Simulation summary

compound	symmetry	system	functional	remark	result
p(2×2) buckled-dimer reconstruction of clean Si(100)	-	band of the antisymmetric deformation of CH3 bonded to C (mixed with the antisymmetric deformation of CH3 bonded to N; scissor of CH2 bonded to C and N; 8 modes per cell) at the reacting site after the step Hf(NEtMe)4 → Hf(NEtMe)3* + NEtMe*, in-plane cell area of 1.2 nm²	rev-vdW-DF2	not checked against measurements; the product may have lower forms	absolute IR intensity A per cell (E-field perpendicular to the surface) 1.3 km/mol
Os₂Al₃	I4/mmm	free-standing [100] nanowire (d = 1.5 nm), 40 atoms per unit cell, composition Al₂₄Os₁₆	PBEsol on rescaled r2SCAN geometries	this method missed its lab check on elements' work functions	workfunction ϕ 4.21 eV
freestanding (011)-oriented ZrO₂ thin film 8 cation layers thick, cut from the ferroelectric orthorhombic Pca2_1 phase	-	polar axis [001], (1×2) surface cell of 76 Å² with 1 × (F⁻ adsorbed on the P+ surface, F substituted for O on the P− surface)	one-shot HSE06 on r2SCAN+rVV10 orbitals and geometries	not checked against measurements; it may have no barrier to the lower form; only metastable; the k-mesh can miss a band edge	electron affinity (EA) on the face with positive polarisation charge 2.61 eV
the reaction SiH2Cl2* → SiH2Cl* + Cl* on Si-terminated CoSi2(111) precovered with 3.4 (EtCp) per nm²	-	1.49 nm² cell	RPBE//rev-vdW-DF2	the layer has a lower arrangement that the search missed; only an estimate, as no saddle converged; the reactant is unbound in this method, so this means little	E_a from the adsorbed reactant 2.61 eV
B_Ge at a Ge dangling-bond site backed by three Ge atoms near the Ge(001)/GeO₂ interface	-	located in Ge, interface 1 at a distance of 0.8 Å	HISS	one site in one model; shallow levels aren't counted	thermodynamically stable charge state with the Fermi level at the Ge valence band maximum 0.00 e; charge state of lowest formation energy at the Ge conduction band minimum -1 e
the reaction cyclo[CH(SiI)CHCHCHCH]* → (Cp)* + SiI* on Si-terminated HfSi(210) (axes b < c < a)	-	-	harmonic transition-state theory on r2SCAN+rVV10//rev-vdW-DF2	the same calculation in rev-vdW-DF2 missed its lab check on barriers; the saddle has no imaginary mode on a rigid slab	log10 k_f(200 °C) in s⁻¹ 6.2; log10 k_f(300 °C) in s⁻¹ 7.2; log10 k_f(400 °C) in s⁻¹ 7.9; log10(k_rev/s⁻¹) at 300 °C, per site at unit coverages 5.9
gas-phase ligand exchange Ir(CH2CHCHCH2)Cp + Al(CH3)3 → Ir(CH2CHCHCH2)(CH3) + Al(CH3)2Cp	-	-	PBE0-D3(BJ)//ωB97X-D3(BJ)	not checked against measurements	reaction enthalpy ΔH_r (298 K) 174.6 kJ mol⁻¹
gas-phase dissociative electron attachment e⁻ + TeCl(NHtBu) → TeCl + NHtBu⁻	-	-	PBE0-D3(BJ)//ωB97X-D3(BJ)	not checked against measurements	reaction threshold energy from thermochemistry at 0 K 1.61 eV
HfSiO₄	I4₁/amd	Ti incorporated on the Hf sublattice paired with N incorporated on the O sublattice, charge 0, spin 1/2, about Cs symmetry, nucleus: Hf with 7 O at 2.10 to 2.28 Å and 1 N at 2.31 Å, 2.31 Å from the atom with the most spin	HSE06	-	atomic spin population (Voronoi partitioning) -0.009 electrons; integrated p spin density inside the atomic PAW sphere -0.001 electrons; d-projected spin magnetization within the atom's PAW sphere -0.010 electrons
RuTi	Pm-3m	Pd on Ru's site, rich limits set by the pure elements or spontaneous vacancies, ignoring other compounds	optB86b-vdW on r2SCAN geometries	not checked against measurements	defect formation energy of dissolved Pd, Ru-rich chemical potentials, bulk Pd reference 0.76 eV; defect formation energy of dissolved Pd, Ti-rich chemical potentials, bulk Pd reference -0.77 eV
α-cristobalite SiO₂(101) slab with 4.9 single Si–OH groups per square nanometer of surface	-	reaction O-GeCl3* + H2O → O-GeCl2(OH)* + HCl (co-reactant's ligand exchange; following O-H* + GeCl4 → O-GeCl3* + HCl; the grafted Ge is bonded to one O of the surface), in-plane supercell area of 1.63 nm²	HSE06-D3(BJ)//r2SCAN+rVV10 with a ωB97M-V cluster correction	not checked against measurements	E(pre-reaction complex) − E(surface) − E(gas-phase reactant) -0.73 eV; energy of reaction ΔE_r (reactants and products both separated) 0.07 eV; energy of reaction with all products still adsorbed, relative to the isolated reactants -0.35 eV; ΔE for desorption of the volatile product 0.42 eV
SiH₂I₂ adsorbed on silicon-terminated RhSi(011) with the MnP structure (lattice axes b < a < c) and a precoverage of 12.6 Si per nm²	-	in-plane cell area 1.58 nm²	rev-vdW-DF2	this method missed its lab check on clean surfaces; the search may have missed a lower arrangement of the layer	adsorption energy E_ads (negative = bound) -0.64 eV
amorphous Ga₂O₃	-	Ga atom (with a share of the trapped electrons; neighbours O at 1.86, 1.87, 2.03 and 2.28 Å; nearest metal Ga at 2.40 Å; 3.0 Å from the defect) at interstitial H (charge -1; as a hydroxyl; nearest metals Ga at 2.3 Å, Ga at 2.3 Å, Ga at 2.4 Å, Ga at 2.5 Å and Ga at 2.9 Å)	LAK on r2SCAN geometries	such values missed their lab check; a learned potential made the glass; metals trap two of the electrons; includes a lasting rearrangement of the glass; the sign means little, as η is near 1	nuclear quadrupole coupling constant C_Q of ⁷¹Ga 29.4 MHz; η_Q 0.92
2H-phase WSe₂ (P63/mmc) with 6.25% substitution of F for Se (dopant density 2.0×10²¹ cm⁻³)	-	bulk van der Waals crystal, ordered neutral dopants, lattice fixed at undoped-host r2SCAN+rVV10 values, m (Cs) site, without spin-orbit coupling	HSE06 on r2SCAN+rVV10 geometries	not checked against measurements; another form is close in energy, and other methods may prefer it; one dopant per cell can't show mixed charge states	number of free carriers each dopant contributes to the host bands 0.00
TaI₅·(CH₃)₂NNH₂ adduct preceding gas-phase protolysis to Ta(CH₃N(CH₃)NH)I4 and HI	-	calculated as a singlet	ωB97M-V//ωB97X-D3(BJ)	not checked against measurements	298 K enthalpy referenced to the isolated reactants -107.9 kJ mol⁻¹
NH₃* → NH₂* + H* on Ir(111) at an hfac precoverage of 1.9 nm⁻²	-	1.61 nm² cell, hfac: hexafluoroacetylacetonate	rev-vdW-DF2	this method missed its lab check on clean surfaces' barriers; the layer rearranges into a higher form than its reference, and a lower one may exist	E_a of the reverse step, with the products adsorbed apart as the reference 1.16 eV